Computed values

Task: estimate the PBE result for cotunnite (PbCl2) in Pnma (+1.5% biaxial strain in the (010) plane).
Answer: energy relative to the unstrained cell 0.933 meV/atom and mean in-plane stress, positive in tension 0.339 GPa

Q: What does r2SCAN give for an ultrathin sheet of aurous bromide (-1% biaxial strain in its plane)?
A: The energy relative to the unstrained cell is 0.685 meV/atom and the mean in-plane stress, positive in tension is -0.226 N/m.

Q: What does rigid-ion Morse (force field) give for ilmenite-type zinc metatitanate in R-3, No. 148 (-2.4% biaxial strain in the (11-20) plane)?
A: The energy relative to the unstrained cell is 12.76 meV/atom and the mean in-plane stress, positive in tension is -8.600 GPa.

Q: What does PET-OMat-S (machine-learned potential) give for Sr2TiSnO6 in P4/mmm (+4.5% shear strain between [110] and [001])?
A: The energy relative to the unstrained cell is 7.495 meV/atom and the shear stress is 4.090 GPa.